Computed values

Q: What does ωB97M-V//ωB97X-D3(BJ) give for gaseous InHMe2 (name: hydridodimethylindium)?
A: The C 2p share of the orbital emptied by vertical ionization is 76 %, the In 5p share of the orbital emptied by vertical ionization is 12 %, the H 1s share of the orbital emptied by vertical ionization is 4 % and the root-mean-square radius of the orbital emptied by vertical ionization is 2.0 Å.